Simulation summary

| Compound | Space group | Functional | High-frequency dielectric constant ε∞ |
|---|---|---|---|
| Tl2HgBr4 | P4/mmm, No. 123 | r2SCAN | 5.58 |